Calculated properties

Formula	Symmetry	Case	Method	Remark	Result
Ag3Al	C2/c, #15	Au(Ag) (next to 8 Ag and 4 Al), 1 out of 24	MACE-MPA-0 (machine-learned potential)	-	substitution energy -0.4 eV
SrPtGa3	I4mm, #107	(100) face, d_slab = 13.1 Å	DFT-PBEsol	-	surface formation energy 1.0 J/m^2
Sc2MnC2	C2/m, #12	(001) face, d_slab = 10.8 Å	DFT-PBEsol	-	WF 3.3 eV
SrV2O6	C2/m	Ag substituting for Sr, 1 in 6	DFT-PBEsol	-	total magnetic moment per cell 1 μ_B; maximum local spin moment 0.378 μ_B
BaAu2ZnIn	I-4m2	(100) surface, 9.0 Å film	DFT-r2SCAN	-	surface formation energy 0.7 J/m^2
Ca8As5P	I-4, #82	-	SCAN	-	mean density of states in a window of roughly ±0.4 eV centred on EF 0.643 states/eV per atom
Rb4SSe	R-3m, #166	Ba(Rb) (10-fold site), 1 out of 16	DFT-HSE06	doubtful	total magnetic moment per cell 1 μ_B
LaZnSbS	R-3m, #166	-	DFT-PBEsol	-	computed energy of the lowest unoccupied state relative to the highest occupied state 0.000 eV